## rhombohedral Al3Pd4Hf (R-3m)
DFT (r2SCAN) results
rigidity modulus: 37.0 GPa
elastic modulus: 103 GPa
transverse contraction ratio: 0.40
density: 9.30 g/cm³
bulk modulus (K): 167 GPa
elastic anisotropy index Aᵁ: 2.4

## monoclinic RhNi6Mo2 (C2/m)
DFT (r2SCAN) results
rigidity modulus: 103 GPa
elastic modulus: 272 GPa
transverse contraction ratio: 0.32
density: 10.1 g/cm³
bulk modulus (K): 254 GPa
elastic anisotropy index Aᵁ: 0.87